When Pb₅S₃Se₂ (space group No. 12) is calculated with HSE, the theoretical bandgap energy is 0.82 eV.
We ran LDA on In substituting for Sn (site 2 of 2) in Zr2Sn3S10 (space group P-3m1) (1 in 9) and found that its net μ_spin per cell is 0.994 μB and its max. atomic spin moment ms is 0.150 μB.
When a film with its surfaces parallel to the (110) planes of Ti₄RhAg (~8 Å thick, outermost Rh replaced by Au) is calculated with r²SCAN, the DOS within ~0.2 eV of EF is 0.699 states/eV per atom, the spin polarisation of the electronic states near the Fermi level is 12.49 % and the max. atomic spin moment ms is 1.134 μB.
We ran r²SCAN on a film with its surfaces parallel to the (001) planes of MoCo₂ (~8 Å thick ({0001} of the parent hexagonal lattice)) and found that its DOS within ~0.2 eV of EF is 0.960 states/eV per atom, its spin polarisation of the electronic states near the Fermi level is -9.07 % and its max. atomic spin moment ms is 1.554 μB.
When InGaSe₂ (space group No. 156) is calculated with rev-vdW-DF2, the formation energy is -0.50 eV per atom.
When a neutral vanadium monovacancy (site 1 of 5) in V₁₁Mo (space group No. 71) (Mo-rich case, periodic cell with 24 atoms) is calculated with HSE (remark: doubtful: it includes the strain energy of another functional's geometry), the defect formation energy is 2.90 eV.
We ran N12 on InAl₂P₃ (010) (space group No. 9) (11.9-Å-thick slab) and found that its theoretical smallest direct gap is 1.842 eV.
We ran GGA-PBEsol on a film with its surfaces parallel to the (001) planes of LaPdGe₂ (~9 Å thick, outermost La replaced by Y) and found that its DOS within ~0.2 eV of EF is 0.529 states/eV per atom.